Computed values

Cl-for-Si substitution at the CSL interface of B20 CoSi(001) and TiN(111) (Ti-terminated) (substituting for Si 0.4 Å from the interface plane, one solute atom per 1.15 nm², matched at 6:15 surface cells, rotated by 0°, TiN strained by 1.5% and -2.4%) was studied in r2SCAN (remark: not checked against measurements; an idealized interface, with no sites tried inside the TiN; may not be fully relaxed; the host has moments that may be an artifact; the interface was relaxed in a higher electronic state; the solute relaxes over 1 Å off that site), where its segregation energy relative to a substitutional site in bulk CoSi (negative = favorable segregation) equals -2.11 eV. B substituting for Si at the coincidence interface of B20 CoSi(001) with O-terminated α-quartz SiO2(0001) (substituting on the most compressed Si site, one solute atom per 1.54 nm², matched at 8:7 surface cells, rotated by 0°, SiO2 strained by 2.9% and 1.8%) was studied in r2SCAN (remark: not checked against measurements; an idealized interface, with no sites tried inside the SiO2; the partner has distorted; the host has moments that may be an artifact; the interface was relaxed in a higher electronic state), where its segregation energy relative to a substitutional site in bulk CoSi (negative = favorable segregation) equals -0.71 eV.